[LDA] SrAuSi3 [I4mm], neutral N interstitial, under +0.75% of biaxial strain in the (001) plane (on the ordered crystal's own axes), 25-atom cell, from the pure elements (remark: doubtful: it includes the strain energy of another functional's geometry): formation energy = -0.69 eV
[LDA] W₂Se₃Te [P3m1], neutral Te-on-W antisite (next to 3 Se and 3 Te), 24-atom cell, from the pure elements (remark: doubtful: it includes the strain energy of another functional's geometry): formation energy = 3.60 eV
[PBEsol] TaNbAl6 [C2/m], neutral Nb-on-Al antisite (next to 8 Al, 3 Nb and 1 Ta), 24-atom cell, from the pure elements: formation energy = 1.82 eV
[MACE-MPA-0 (machine-learned potential)] Ca₃BAsO₃ [P6₃/mmc], neutral Ca vacancy (6-fold site), 48-atom cell, from the pure elements: formation energy = 2.10 eV
[LDA] chalcopyrite CdSnAs₂, neutral As-on-Sn antisite, 32-atom cell, from the pure elements (remark: doubtful: it includes the strain energy of another functional's geometry): formation energy = 1.19 eV
[PBEsol] Ti₂CoNiSi₂ [Pmn2₁], neutral Si vacancy (next to 1 Co, 3 Ni and 5 Ti), 24-atom cell, from the pure elements (remark: doubtful: it includes the strain energy of another functional's geometry): formation energy = 3.99 eV
[PBEsol] LaBi₂O₄Cl [P4/mmm], neutral O self-interstitial, 32-atom cell, from the pure elements: formation energy = 1.51 eV
[r2SCAN+D3(BJ)+SOC] VTaC₂ [P4/mmm], neutral N interstitial, 32-atom cell, from the pure elements: formation energy = 4.03 eV
[PBE] rutile GeO2 [P42/mnm], neutral H interstitial, 24-atom cell, Ge-rich: formation energy = 1.15 eV
[PET-OMat-S (machine-learned potential)] LuReNiAl [F-43m], neutral Lu-on-Re antisite, 32-atom cell, from the pure elements: formation energy = -0.63 eV
[r2SCAN+D3(BJ)-ATM] Pt₃S₂Se₄ [P-3m1], neutral Pt-on-Se antisite (site 2 of 2), 36-atom cell, from the pure elements (remark: doubtful: it includes the strain energy of another functional's geometry): formation energy = 0.87 eV
[MACE-MPA-0+D3(BJ) (machine-learned potential)] CuAu-ordered Ga₂PAs [P-4m2], neutral P-on-Ga antisite, under +1% of biaxial strain in the (001) plane, 32-atom cell, from the pure elements: formation energy = 1.92 eV
[PBEsol] In₅GaP₆ [P-4m2], neutral Ga-on-In antisite (site 3 of 3), 24-atom cell, from the pure elements: formation energy = -0.29 eV
[LDA] YScN₂ [P-1], neutral N vacancy (next to 3 Sc and 3 Y), 24-atom cell, from the pure elements: formation energy = 3.94 eV
[PBE] Y₃LuO₆ [R3], neutral Y vacancy (site 3 of 3), 30-atom cell, from the pure elements: formation energy = 13.00 eV
[PBE] Mg₂ZnO₃ [P-3m1], neutral O vacancy (next to 3 Mg and 3 Zn), under +1.2% of biaxial strain in the (0001) plane ({111} on the underlying cubic axes), 24-atom cell, from the pure elements: formation energy = 5.02 eV
[PBEsol] ZnAg₃ [P6₃/mmc], neutral Zn vacancy, 24-atom cell, Zn-rich (remark: doubtful): formation energy = 0.93 eV
[r2SCAN+rVV10] galena (PbS) [Fm-3m], neutral S vacancy, 32-atom cell, Pb-rich (remark: doubtful: it includes the strain energy of another functional's geometry): formation energy = 1.05 eV
[optB88-vdW] SnPtS₂Se₂ [P3m1], neutral Sn self-interstitial, 24-atom cell, from the pure elements (remark: doubtful: it includes the strain energy of another functional's geometry): formation energy = 0.97 eV
[SevenNet-l3i5 (machine-learned potential)] ScInZr2N4 [R3m], neutral Zr vacancy (site 2 of 2), 32-atom cell, from the pure elements: formation energy = 3.18 eV
[PBEsol] Hf₂ZrTiSi₈ [Pm], neutral Zr-on-Hf antisite (site 2 of 2), 24-atom cell, from the pure elements (remark: doubtful: it includes the strain energy of another functional's geometry): formation energy = -0.08 eV
[MACE-MPA-0 (machine-learned potential)] LaRu3C2 [P6/mmm], neutral O interstitial, 36-atom cell, from the pure elements: formation energy = 0.18 eV
[SevenNet-l3i5 (machine-learned potential)] MgCdZn₃Se₅ [Imm2], neutral Se vacancy (site 5 of 5), 30-atom cell, from the pure elements: formation energy = 3.27 eV
[LDA] layered Li2MnO3 [C2/m], neutral Li vacancy (site 1 of 3), 36-atom cell, from the pure elements: formation energy = 4.27 eV
[BLYP] Li₂AgIn [F-43m], neutral Ag vacancy, 32-atom cell, from the pure elements (remark: doubtful: it includes the strain energy of another functional's geometry): formation energy = 0.91 eV
[MACE-MPA-0+D3(BJ) (machine-learned potential)] nevskite (BiSe), neutral Se-on-Bi antisite (site 3 of 3), 36-atom cell, Bi-rich: formation energy = 2.39 eV
[PBEsol] Zn₂InAl₃O₈ [Cm], neutral O vacancy (site 2 of 8), 28-atom cell, from the pure elements (remark: doubtful: it includes the strain energy of another functional's geometry): formation energy = 5.06 eV
[PBEsol] CsCl-type SiRu [Pm-3m], neutral C interstitial, 32-atom cell, Ru-rich: formation energy = 3.77 eV
[MACE-MPA-0 (machine-learned potential)] CoNiAl₂ [P4/mmm], neutral Al vacancy, 32-atom cell, from the pure elements: formation energy = 2.75 eV
[r2SCAN] tetragonal SrMoO₄, neutral O self-interstitial, 24-atom cell, from the pure elements: formation energy = 1.38 eV
[PBE] GeSb₂Te₄ [R-3m], neutral Ge vacancy, 28-atom cell, from the pure elements: formation energy = 0.66 eV
[PET-OMat-S (machine-learned potential)] Sn₂SiGe₃ [P3m1], neutral Ge-on-Si antisite, 24-atom cell, from the pure elements: formation energy = -0.21 eV